Computed values

Formula & Case & Functional & Remark & Result \\
\hline
vacant O site near the interface of SiO2 on the (110) surface of Si0.75Ge0.25 strained to Si & 0.1 Å into the Si0.75Ge0.25 from interface 1, total charge +1, reaction: Si-H-Si → Si-Si + H on a nearby anion & HISS + transition-state theory with a kT/h prefactor & one path at one site in one model; not checked against measurements & log10 of the zero-point-corrected forward rate per second (at 125 °C) -13.0; log10 of the zero-point-corrected forward rate per second (at 400 °C) -2.2 \\
near-interface Ge dangling bond backed by three Ge, GeO2 on Ge(001) & 0.9 Å into the Ge from interface 1, total charge 0, reaction: Ge-F + H2O → Ge-OH + HF & r2SCAN + transition-state theory with a kT/h prefactor & one path at one site in one model; HSE06 and r2SCAN have different tops; not checked against measurements & log10 of the zero-point-corrected forward rate per second (at 125 °C) 1.4; log10 of the zero-point-corrected forward rate per second (at 400 °C) 6.4; log10 of the zero-point-corrected reverse rate per second (at 125 °C) 3.8; log10 of the zero-point-corrected reverse rate per second (at 400 °C) 7.7 \\
threefold-coordinated Ge with two Si and one Ge neighbours and an unpaired dangling bond, near SiO2 on relaxed Si0.25Ge0.75(001) & 0.9 Å into the Si0.25Ge0.75 from interface 1, total charge 0, reaction: Ge-H + HF → Ge-F + H2 & HSE06 + transition-state theory with a kT/h prefactor & one path at one site in one model; an end point may not be fully relaxed; not checked against measurements & log10 of the zero-point-corrected forward rate per second (at 125 °C) -8.8; log10 of the zero-point-corrected forward rate per second (at 400 °C) 0.3; log10 of the zero-point-corrected reverse rate per second (at 125 °C) 1.5; log10 of the zero-point-corrected reverse rate per second (at 400 °C) 6.4 \\
oxygen vacancy near the a-HfO2/a-SiO2 interface (model 2) & 1.0 Å into the amorphous HfO2 from interface 1, total charge +2, reaction: H in the O vacancy + H on a nearby anion → the vacancy + H2 & HSE06 + transition-state theory with a kT/h prefactor & one path at one site in one model; the reactants have a lower arrangement; not checked against measurements & log10 of the zero-point-corrected forward rate per second (at 125 °C) 4.3; log10 of the zero-point-corrected forward rate per second (at 400 °C) 8.1 \\
a regular Si-O bond near the interface of SiO2 on 4H-SiC(11-20) & 0.2 Å into the 4H-SiC from interface 1, total charge 0, reaction: Si-O + H2O → Si-OH + H-O & HISS + transition-state theory with a kT/h prefactor & one path at one site in one model; may include a change elsewhere in the stack; not checked against measurements & log10 of the zero-point-corrected forward rate per second (at 125 °C) -30.8; log10 of the zero-point-corrected forward rate per second (at 400 °C) -12.7 \\
a Si dangling bond (backed by two Ge and one Si) near the interface of HfO2/SiO2 on Si0.75Ge0.25(001) strained to Si & 0.6 Å into the Si0.75Ge0.25 from interface 4, the lower (001) face of Si0.75Ge0.25 against SiO2, total charge 0, reaction: Si-H + H2O → Si-OH + H2 & RPBE + transition-state theory with a kT/h prefactor & one path at one site in one model; not checked against measurements & log10 of the zero-point-corrected forward rate per second (at 125 °C) -4.4; log10 of the zero-point-corrected forward rate per second (at 400 °C) 2.9; log10 of the zero-point-corrected reverse rate per second (at 125 °C) -6.6; log10 of the zero-point-corrected reverse rate per second (at 400 °C) 1.6 \\
O₂Si-back-bonded Si dangling bond near the SiO2/Si(001) interface of model 2 & 0.9 Å into the amorphous SiO2 from interface 1, total charge 0, reaction: Si-H + NH3 → Si-NH2 + H2 & RPBE + transition-state theory with a kT/h prefactor & one path at one site in one model; not checked against measurements & log10 of the zero-point-corrected forward rate per second (at 125 °C) -1.2; log10 of the zero-point-corrected forward rate per second (at 400 °C) 4.8; log10 of the zero-point-corrected reverse rate per second (at 125 °C) 5.7; log10 of the zero-point-corrected reverse rate per second (at 400 °C) 8.8 \\
Si4O5N2/Si(001) interface with a nearby oxygen vacancy & 1.9 Å into the amorphous Si4O5N2 from interface 1, total charge 0, reaction: Si-Si + HF → Si-F + H-Si & r2SCAN+rVV10 + transition-state theory with a kT/h prefactor & one path at one site in one model; not checked against measurements & log10 of the zero-point-corrected forward rate per second (at 125 °C) 6.5; log10 of the zero-point-corrected forward rate per second (at 400 °C) 9.4; log10 of the zero-point-corrected reverse rate per second (at 125 °C) -13.5; log10 of the zero-point-corrected reverse rate per second (at 400 °C) -2.5 \\